## Bi2Sb2SeTe5 (Imm2)
OFR2 results
remark: doubtful: it includes the strain energy of another functional's geometry
formation energy referenced to the Imm2 phases of Sb₄SeTe₅ and Bi₄SeTe₅: -0.390 meV atom⁻¹

## Bi3SbSeTe5 (Imm2)
r²SCAN results
remark: doubtful: the cell and its end members may not have kept one structure
formation energy referenced to the Imm2 phases of Sb₄SeTe₅ and Bi₄SeTe₅: -1.051 meV atom⁻¹